compound	space group	system	functional	remark	result
monoclinic HfO2	P2_1/c, No. 14	Hg incorporated on the Hf sublattice, total spin moment of 0 μB in the 0 charge state and 1 μB in the -1 charge state	r²SCAN	a lower electronic state was found; the host also self-traps holes; such energies were too low in their lab check	E_abs for hole photoemission to the valence band from q = 0 (vertical) 4.31 eV
beta-Si3N4	P6_3/m, No. 176	C incorporated on the Si sublattice neighboring an interstitial H atom, spin-polarized, total moment 1 μB at charge state -2 and 0 μB at charge state -3, not the lowest-energy structure but a metastable one at charge state -3	r²SCAN	it has rearranged away from the named sites; one charge is never the lowest (negative U); such energies were too low in their lab check	vertical optical ionization energy, electron to the conduction band, initial charge state -3 2.98 eV; vertical PL energy, valence band hole captured by the defect at q = -3 2.01 eV
alpha-quartz SiO2	-	Se incorporated on the O sublattice, spin-polarized, total moment 1 μB at charge state -1 and 0 μB at charge state -2, not the lowest-energy structure but a metastable one at charge state -2	HSE06	one charge is never the lowest (negative U); it has rearranged away from the named sites; such energies were too low in their lab check	vertical optical ionization energy, electron to the conduction band, initial charge state -2 3.64 eV; vertical PL energy, valence band hole captured by the defect at q = -2 4.19 eV
InGaZnO4	P2/m, No. 10	Rh incorporated on the Ga sublattice, ordered cations, spin moment of 2 μB in the 0 charge state and 1 μB in the -1 charge state	HISS	such values missed their lab check	vertical optical ionization energy, electron to the conduction band, initial charge state -1 1.82 eV; vertical PL energy, valence band hole captured by the defect at q = -1 2.22 eV
β-Ga2O3	-	N incorporated on the O sublattice, O site with 3 Ga ligands, mean bond length 1.91 Å, net spin moment 0 μB when the charge is +3 and 1 μB when it is +2, metastable geometry at charge +3	r²SCAN	one charge is never the lowest (negative U); a lower electronic state was found; one charge would lose its carrier to a band; the host also self-traps holes; such energies were too low in their lab check	E_abs for hole photoemission to the valence band from q = +3 (vertical) 1.09 eV
4H-SiC	P6_3mc, No. 186	interstitial Pt atom, total spin moment of 1 μB in the -1 charge state and 0 μB in the -2 charge state	DD-r2SCAN	such values missed their lab check	vertical optical ionization energy, electron to the conduction band, initial charge state -2 0.88 eV; vertical PL energy, valence band hole captured by the defect at q = -2 2.62 eV
HfZrO4	Pc, No. 7	Y incorporated on the Hf sublattice, spin-polarized, total moment 2 μB at charge state +1 and 1 μB at charge state 0, not the lowest-energy structure but a metastable one at charge state 0	DD-r2SCAN	the same atoms are lower as another defect; the host also self-traps holes; such values missed their lab check	E_abs for hole photoemission to the valence band from q = +1 (vertical) 2.22 eV
monoclinic ZrO2	-	Ru incorporated on the Zr sublattice, spin-polarized, total moment 1 μB at charge state -3 and 0 μB at charge state -4, not the lowest-energy structure but a metastable one at charge state -4	HISS	one charge is never the lowest (negative U); it has rearranged away from the named sites; such values missed their lab check	vertical optical ionization energy, electron to the conduction band, initial charge state -4 1.16 eV